First-principles data

At the PBEsol level, Mn3Co2Ge3 [P63/mcm] shows a density of states within about 0.4 eV of the Fermi energy of 0.843 states/eV per atom, a spin polarisation near the Fermi level of -30.61 % and a largest local spin magnetic moment μ_spin of 2.829 μB. According to LDA, germanium substituting for phosphorus (Ge(P)) in KInP2S7 [C2] (1/6 substitution) (remark: doubtful: it includes the strain energy of another functional's geometry) has a substitution energy of 0.9 eV. According to SevenNet-0 (machine-learned potential), a neutral aluminum vacancy (V(Al)) (next to 2 As and 2 Sb) in In3Al3As2Sb4 [Cm] (36-site supercell, all Δμ = 0 relative to the elemental phases) has a ΔE_f of 1.2 eV. According to PBEsol, ordered Zr1.75Ti0.25Co [C2/m] (dopants close together) has a density of states within about 0.4 eV of the Fermi energy of 1.196 states/eV per atom and an E(pair) − E(isolated defects) of -0.053 eV.